Cs3KAg2Sb2 in Pm; Hartree-Fock; bulk modulus: 12 GPa
Co2NiSn4 in R-3m; MACE-MPA-0 (machine-learned potential); bulk modulus: 100 GPa
InGaB2N4 in I-42m; PET-OMAD-S (machine-learned potential); bulk modulus: 232 GPa
half-Heusler ZrRhBi; PET-OMat-S+D3(BJ) (machine-learned potential); bulk modulus: 152 GPa
ZrTi4MoN6 in P3m1; PBEsol; bulk modulus: 301 GPa
Nb3AsP2 in Fdd2; GAM; bulk modulus: 184 GPa
K2TiTeO6 in Fm-3m; PBEsol; bulk modulus: 166 GPa
AgInSn in P2/m; PET-MAD-S 1.6 (machine-learned potential); bulk modulus: 56 GPa